zb-ZnO:Na,Y with Na on 16.7% and Y on 16.7% of cation sites, zero stress, one Zn₃₂Na₈Y₈O₄₈ special quasirandom structure (SQS)
functional: DFT (PBEsol)
remark: not checked against measurements
lattice constant a: 4.715 Å

layered hexagonal phase of AlN containing zinc at 16.7% and silicon at 16.7% of the cation sites, constrained to stay flat, film constrained in plane to the (0001) net of the wurtzite phase, equibiaxial strain +3%, alloy modeled by one Al₃₂Zn₈Si₈N₄₈ SQS
functional: DFT (PBEsol)
remark: not checked against measurements
lattice constant a: 3.198 Å
unit-cell parameter c: 4.358 Å

layered hexagonal (held flat) AlN with Sr on 12.5% of the cation sites and Ti on 12.5% of the cation sites, stress-free, one quasi-random Al36Sr6Ti6N48 cell
functional: DFT (PBEsol)
remark: not checked against measurements
lattice constant a: 3.486 Å
unit-cell parameter c: 4.222 Å

sphalerite-type Zn₀.₆₇Mg₀.₃₃O with Be occupying 4.17% of the cation sublattice, zero stress, one Zn₃₀Mg₁₆Be₂O₄₈ special quasirandom structure (SQS)
functional: DFT-LDA
remark: not checked against measurements
lattice constant a: 4.465 Å

NaCl-type ZnS with Mg substituting 33.3% of the cations, zero stress, one Zn₃₂Mg₁₆S₄₈ special quasirandom structure (SQS)
functional: DFT (r2SCAN)
remark: not checked against measurements
lattice constant a: 5.115 Å

polar orthorhombic Hf₀.₅Zr₀.₅O₂ (space group Pca2_1) with 6.25% of the cations replaced by Y and 3.12% of the anions replaced by H, zero stress, one Hf₁₅Zr₁₅Y₂O₆₂H₂ special quasirandom structure (SQS)
functional: DFT-LDA
remark: not checked against measurements
lattice constant a: 5.203 Å
unit-cell dimension along the b axis: 5.010 Å
unit-cell parameter c: 5.034 Å

layered hexagonal (held flat) AlN with Mg on 16.7% of the cation sites and Ti on 16.7% of the cation sites, clamped to the wurtzite phase's (0001) plane at +1% biaxial strain, one quasi-random Al32Mg8Ti8N48 cell
functional: DFT-LDA
remark: not checked against measurements
lattice constant a: 3.200 Å
unit-cell parameter c: 4.307 Å

perovskite SrTiO3 with 1 Na for Sr and 1 Ta for Ti in 8 formula units, one quasi-random cell, stress-free, space group Cm, pseudocubic axes a ≤ b ≤ c
functional: DFT-LDA
remark: not checked against measurements; its symmetry isn't settled
a: 3.850 Å
length of lattice vector b: 3.867 Å
c-axis length: 3.867 Å
cell volume per formula unit: 57.57 Å³
mean bridging-anion bond angle between neighbouring octahedra: 168.8 degrees
largest cell-angle deviation Δθ_max from 90°: 0.1 degrees

layered hexagonal Al₀.₇₅Sc₀.₂₅N with Zr donors on 6.25% of the cation sublattice and compensating metal-site vacancies on 2.08% of it, flat layers imposed, film constrained in plane to the (0001) net of the wurtzite phase, equibiaxial strain -2%, alloy modeled by one Al₃₂Sc₁₂Zr₃N₄₈ SQS
functional: r2SCAN+rVV10
remark: not checked against measurements
lattice constant a: 3.210 Å
unit-cell parameter c: 4.625 Å

zb-ZnO:Li,In with Li on 16.7% and In on 16.7% of cation sites, zero stress, one Zn₃₂Li₈In₈O₄₈ special quasirandom structure (SQS)
functional: DFT (PBEsol)
remark: not checked against measurements
lattice constant a: 4.594 Å

zinc blende AlN with Be on 8.33% of the cation sites and Ti on 8.33% of the cation sites, stress-free, one quasi-random Al40Be4Ti4N48 cell
functional: r2SCAN+rVV10
remark: not checked against measurements
lattice constant a: 4.357 Å

sphalerite-type ZnO with Co occupying 8.33% of the cation sublattice, zero stress, one Zn₄₄Co₄O₄₈ special quasirandom structure (SQS)
functional: DFT (r2SCAN)
remark: not checked against measurements; an electronic state is unsure
lattice constant a: 4.553 Å

TiO₂:Lu,Ta (rutile, 1 Lu_Ti + 1 Ta_Ti in 16 f.u.), energetically most favorable arrangement found, stress-free monoclinic cell (Cm), referred to ideal rutile axes with a ≤ b
functional: DFT (PBEsol)
remark: not checked against measurements; the rutile cell can't hold a distortion that may lower it
a: 4.626 Å
length of lattice vector b: 4.626 Å
c-axis length: 2.979 Å
cell volume per formula unit: 31.87 Å³
largest cell-angle deviation Δθ_max from 90°: 0.3 degrees

wurtzite ZnO with Cd on 8.33% of the cation sites, (0001) film at -1% biaxial strain, one quasi-random Zn44Cd4O48 cell
functional: DFT (PBEsol)
remark: not checked against measurements
lattice constant a: 3.227 Å
unit-cell parameter c: 5.306 Å

perovskite SrTiO3 with 6 Ba for Sr and 6 Zr for Ti in 8 formula units, one quasi-random cell, stress-free, space group Cm, pseudocubic axes a ≤ b ≤ c
functional: r2SCAN+rVV10
remark: not checked against measurements
a: 4.119 Å
length of lattice vector b: 4.119 Å
c-axis length: 4.146 Å
cell volume per formula unit: 70.34 Å³
mean bridging-anion bond angle between neighbouring octahedra: 169.4 degrees
largest cell-angle deviation Δθ_max from 90°: 0.1 degrees

planar-constrained hexagonal h-BeO with 16.7% of the cations replaced by Zn, zero stress, one Be₄₀Zn₈O₄₈ special quasirandom structure (SQS)
functional: DFT (r2SCAN)
remark: not checked against measurements
lattice constant a: 2.782 Å
unit-cell parameter c: 5.321 Å

GaN in the NaCl (B1) structure containing 4.17% lithium and 4.17% niobium on the metal sites, zero stress, one Ga₄₄Li₂Nb₂N₄₈ special quasirandom structure (SQS)
functional: DFT (PBEsol)
remark: not checked against measurements
lattice constant a: 4.236 Å

layered hexagonal (held flat) GaN with Mg on 6.25% of the cation sites and W on 2.08% of the cation sites, stress-free, one quasi-random Ga44Mg3WN48 cell
functional: r2SCAN+rVV10
remark: not checked against measurements
lattice constant a: 3.322 Å
unit-cell parameter c: 4.669 Å

cation-codoped polar orthorhombic Hf₀.₅Zr₀.₅O₂ containing Y (6.25% of cation sites) and P (6.25% of cation sites), zero stress, one Hf₁₄Zr₁₄Y₂P₂O₆₄ special quasirandom structure (SQS)
functional: DFT-LDA
remark: not checked against measurements
lattice constant a: 5.231 Å
unit-cell dimension along the b axis: 5.004 Å
unit-cell parameter c: 5.040 Å

polar o-HfO₂ with 18.8% of the cations replaced by Eu and 4.69% of the O sites left vacant as compensation, zero stress, one Hf₂₆Eu₆O₆₁ special quasirandom structure (SQS)
functional: hybrid DFT (HSE06)
remark: not checked against measurements; the polar phase is strongly distorted; a more distorted form of the stress-free polar phase is lower
lattice constant a: 5.249 Å
unit-cell dimension along the b axis: 5.144 Å
unit-cell parameter c: 5.170 Å

rock-salt ZnO with 12.5% Al substitution and 6.25% compensating cation vacancies (both per cation site), zero stress, one Zn₃₉Al₆O₄₈ special quasirandom structure (SQS)
functional: DFT (r2SCAN)
lattice constant a: 4.230 Å

layered hexagonal (held flat) AlN with In on 16.7% of the cation sites and Gd on 16.7% of the cation sites, stress-free, one quasi-random Al32In8Gd8N48 cell
functional: DFT-LDA
remark: not checked against measurements
lattice constant a: 3.461 Å
unit-cell parameter c: 4.484 Å

planar-constrained hexagonal h-ZnO with 4.17% of the cations replaced by Co, zero stress, one Zn₄₆Co₂O₄₈ special quasirandom structure (SQS)
functional: DFT-LDA
remark: not checked against measurements
lattice constant a: 3.370 Å
unit-cell parameter c: 4.417 Å

h-BN-like bulk AlN (layers kept flat) with 25 cat.% Y filling consecutive basal planes one at a time, variable-cell relaxation to zero stress, Al₃₆Y₁₂N₄₈ supercell
functional: DFT (r2SCAN)
remark: not checked against measurements
lattice constant a: 3.593 Å
unit-cell parameter c: 4.273 Å

perovskite cell of 8 CaTiO₃ units with co-substitution of 2 Ca by Ba and 2 Ti by Hf, disorder modeled by one SQS, zero external stress, Cc space group, a ≤ b ≤ c in pseudocubic notation
functional: DFT (PBEsol)
remark: not checked against measurements
a: 3.890 Å
length of lattice vector b: 3.890 Å
c-axis length: 3.962 Å
cell volume per formula unit: 59.94 Å³

layered hexagonal phase of Al₀.₇₅Sc₀.₂₅N containing magnesium at 4.17% and hafnium at 4.17% of the cation sites, constrained to stay flat, zero stress, one Al₃₂Sc₁₂Hf₂Mg₂N₄₈ special quasirandom structure (SQS)
functional: r2SCAN+rVV10
remark: not checked against measurements
lattice constant a: 3.425 Å
unit-cell parameter c: 4.284 Å

rock salt AlN with B on 4.17% of the cation sites and Lu on 4.17% of the cation sites, stress-free, one quasi-random Al44B2Lu2N48 cell
functional: DFT-LDA
remark: not checked against measurements
lattice constant a: 4.055 Å

layered hexagonal phase of GaN containing zinc at 16.7% and zirconium at 16.7% of the cation sites, constrained to stay flat, film constrained in plane to the (0001) net of the wurtzite phase, equibiaxial strain 0%, alloy modeled by one Ga₃₂Zn₈Zr₈N₄₈ SQS
functional: DFT (PBEsol)
remark: not checked against measurements
lattice constant a: 3.268 Å
unit-cell parameter c: 5.015 Å

HfOsGe (P6̄2m, no. 189)
functional: DFT (PBEsol)
remark: the lattice has imaginary phonons at 295 K in one or more functionals
a: 6.659 Å
c-axis length: 3.7672 Å

GaSb (gallium(III) antimonide) (F4̄3m, no. 216)
functional: DFT (r2SCAN)
a: 6.135 Å
expt.: a = 6.094 Å (cubic, 298 K)

sphalerite-type ZnS with Ca occupying 16.7% of the cation sublattice, zero stress, one Zn₄₀Ca₈S₄₈ special quasirandom structure (SQS)
functional: DFT (PBEsol)
remark: not checked against measurements
lattice constant a: 5.488 Å

layered hexagonal phase of AlN containing magnesium at 16.7% and zirconium at 16.7% of the cation sites, constrained to stay flat, film constrained in plane to the (0001) net of the wurtzite phase, equibiaxial strain -1%, alloy modeled by one Al₃₂Mg₈Zr₈N₄₈ SQS
functional: DFT (r2SCAN)
remark: not checked against measurements
lattice constant a: 3.214 Å
unit-cell parameter c: 4.622 Å